First-principles data

Crystal, Case, Functional, Remark, Energy barrier for polarization reversal [meV per formula unit]
polar Pca2₁ ZrO2 containing Al on 6.25% of cation sites together with compensating O-site vacancies on 1.56% of O sites, "(001) epitaxial film, -3% biaxial strain, alloy modeled by one Zr30Al2O63 SQS, polarization reversal of 32 formula units along the lowest path found without constraints", HSE06 on r2SCAN+rVV10 geometries, not checked against measurements, 35.5